Computed values

Within r²SCAN, intermetallic DyTl (Pm-3m, no. 221) is found to have a crystallographic density Dx of 11.42 g cm⁻³, a decomposition energy (negative if stable) of 16 meV atom⁻¹ and a Fermi-level density of states of 0.69 per eV per atom.
LaGeSe3 (P21/c, no. 14) was studied in r²SCAN, where its crystallographic density Dx equals 5.49 g cm⁻³, its decomposition energy (negative if stable) equals 0 meV atom⁻¹ and its cohesive energy of the solid equals 4.41 eV atom⁻¹.
Within r²SCAN, the beryllium hafnium nitride BeHf6N4 (C2/m, no. 12) is found to have a crystallographic density Dx of 12.86 g cm⁻³, a decomposition energy (negative if stable) of 115 meV atom⁻¹, a cohesive energy of the solid of 6.92 eV atom⁻¹ and a Fermi-level density of states of 0.29 per eV per atom.
Within r2SCANh, LaLu7Ta8O32 (C2) is found to have a crystallographic density Dx of 9.51 g cm⁻³ and a decomposition energy (negative if stable) of 7 meV atom⁻¹.